First-principles data

According to r²SCAN, the Ca-Pt-Ga compound Ca$_{8}$Pt$_{2}$Ga (C2/m) has an interband contribution to ε$_{2}$ at 3 eV of 4.3 and an interband contribution to ε$_{2}$ at 5 eV of 4.5.
At the r²SCAN level, the Nb-V-W compound NbVW$_{4}$ (P4/mmm) shows an interband contribution to ε$_{2}$ at 3 eV of 21 and an interband contribution to ε$_{2}$ at 5 eV of 23.
At the r²SCAN level, Sc3CuGa5 (P-62m) shows an interband contribution to ε$_{2}$ at 3 eV of 17 and an interband contribution to ε$_{2}$ at 5 eV of 9.7.
At the r²SCAN level, the Hf-Ni-Ir-In compound HfNiIrIn (F$\bar{4}$3m) shows an interband contribution to ε$_{2}$ at 0.5 eV of 113, an interband contribution to ε$_{2}$ at 0.75 eV of 96, an interband contribution to ε$_{2}$ at 1 eV of 35, an interband contribution to ε$_{2}$ at 1.25 eV of 15, an interband contribution to ε$_{2}$ at 1.5 eV of 14 and an interband contribution to ε$_{2}$ at 2 eV of 13.
At the r²SCAN level, the Sr-Au-Sn compound Sr$_{2}$AuSn (P2$_{1}$/m) shows an interband contribution to ε$_{2}$ at 0.5 eV of 13, an interband contribution to ε$_{2}$ at 0.75 eV of 12, an interband contribution to ε$_{2}$ at 1 eV of 15, an interband contribution to ε$_{2}$ at 1.25 eV of 14, an interband contribution to ε$_{2}$ at 1.5 eV of 25 and an interband contribution to ε$_{2}$ at 2 eV of 13.
According to r²SCAN, ScNi6Si4 (P-6m2) has an interband contribution to ε$_{2}$ at 0.5 eV of 61, an interband contribution to ε$_{2}$ at 0.75 eV of 46, an interband contribution to ε$_{2}$ at 1 eV of 28, an interband contribution to ε$_{2}$ at 1.25 eV of 22, an interband contribution to ε$_{2}$ at 1.5 eV of 19 and an interband contribution to ε$_{2}$ at 2 eV of 19.
According to r²SCAN, the Mg-Ru-Ga compound Mg$_{3}$RuGa$_{2}$ (Immm) has an interband contribution to ε$_{2}$ at 0.5 eV of 55, an interband contribution to ε$_{2}$ at 0.75 eV of 36, an interband contribution to ε$_{2}$ at 1 eV of 24, an interband contribution to ε$_{2}$ at 1.25 eV of 20, an interband contribution to ε$_{2}$ at 1.5 eV of 17 and an interband contribution to ε$_{2}$ at 2 eV of 17.
At the r²SCAN level, the Rh-Cu-Ga compound RhCuGa$_{6}$ (Cmmm) shows an interband contribution to ε$_{2}$ at 3 eV of 15 and an interband contribution to ε$_{2}$ at 5 eV of 6.2.
According to r²SCAN, the Ba-Pd-Ga-Al compound Ba$_{2}$PdGaAl$_{6}$ (R$\bar{3}$m) has an interband contribution to ε$_{2}$ at 0.5 eV of 40, an interband contribution to ε$_{2}$ at 0.75 eV of 36, an interband contribution to ε$_{2}$ at 1 eV of 24, an interband contribution to ε$_{2}$ at 1.25 eV of 21, an interband contribution to ε$_{2}$ at 1.5 eV of 25 and an interband contribution to ε$_{2}$ at 2 eV of 28.
According to r²SCAN, the La-Cu-Ga-Al compound La$_{5}$Cu$_{4}$GaAl$_{15}$ (I4mm) has an interband contribution to ε$_{2}$ at 0.5 eV of 74, an interband contribution to ε$_{2}$ at 0.75 eV of 64, an interband contribution to ε$_{2}$ at 1 eV of 45, an interband contribution to ε$_{2}$ at 1.25 eV of 34, an interband contribution to ε$_{2}$ at 1.5 eV of 29 and an interband contribution to ε$_{2}$ at 2 eV of 25.
At the r²SCAN level, the Mg-Ru-Ag-In compound Mg$_{3}$RuAg$_{2}$In$_{3}$ (P$\bar{6}$2m) shows an interband contribution to ε$_{2}$ at 0.5 eV of 99, an interband contribution to ε$_{2}$ at 0.75 eV of 57, an interband contribution to ε$_{2}$ at 1 eV of 36, an interband contribution to ε$_{2}$ at 1.25 eV of 29, an interband contribution to ε$_{2}$ at 1.5 eV of 26 and an interband contribution to ε$_{2}$ at 2 eV of 20.
At the r²SCAN level, Hf3PtCu2 (P-3m1) shows an interband contribution to ε$_{2}$ at 3 eV of 6.8 and an interband contribution to ε$_{2}$ at 5 eV of 10.
According to r²SCAN, the Sc-Ag-Ga compound ScAgGa (P6$_{3}$/mmc) has an interband contribution to ε$_{2}$ at 3 eV of 11 and an interband contribution to ε$_{2}$ at 5 eV of 8.7.
At the r2SCAN+rVV10 level, EuTe (Pm-3m) shows an interband contribution to ε$_{2}$ at 0.5 eV of 10, an interband contribution to ε$_{2}$ at 0.75 eV of 6.5, an interband contribution to ε$_{2}$ at 1 eV of 5.4, an interband contribution to ε$_{2}$ at 1.25 eV of 3.3, an interband contribution to ε$_{2}$ at 1.5 eV of 1.8 and an interband contribution to ε$_{2}$ at 2 eV of 3.3.
At the r²SCAN level, Pd$_{5}$AuSi (palladium gold silicide) (P4/mmm) shows an interband contribution to ε$_{2}$ at 0.5 eV of 42, an interband contribution to ε$_{2}$ at 0.75 eV of 31, an interband contribution to ε$_{2}$ at 1 eV of 30, an interband contribution to ε$_{2}$ at 1.25 eV of 26, an interband contribution to ε$_{2}$ at 1.5 eV of 24 and an interband contribution to ε$_{2}$ at 2 eV of 16.
According to r²SCAN, the Ba-La-Ga compound BaLaGa$_{4}$ (Immm) has an interband contribution to ε$_{2}$ at 3 eV of 11 and an interband contribution to ε$_{2}$ at 5 eV of 6.9.